{"formula": "TiTcRhGe", "sg": "F-43m", "xc": "r²SCAN", "E_f [eV/atom]": -0.73}
{"formula": "KBi(SO4)Cl2", "sg": "P212121", "xc": "r2SCAN shifted to the HSE06 gap", "E_onset (direct absorption, α = 1/μm) [eV]": 5.40, "computed absorption threshold measured from the band-gap energy [eV]": 0.08, "E_onset (direct absorption, α = 10/μm) [eV]": 5.50, "absorption coefficient at 589 nm from direct transitions [per μm]": 0.00, "ideal solar cell efficiency for a 0.5 μm thick absorber with direct absorption only [%]": 0.0}
{"formula": "C11H15N3OS", "sg": "P-1", "xc": "r2SCAN+rVV10", "average electron effective mass [mₑ]": 3.70}
{"formula": "C4H5NO3", "sg": "P212121", "xc": "r2SCAN+rVV10", "nearest-neighbour bond length d(H–O) [Å]": 1.01, "nearest-neighbour bond length d(C–H) [Å]": 1.09, "nearest-neighbour bond length d(C–O) [Å]": 1.21, "nearest-neighbour bond length d(O–N) [Å]": 1.36}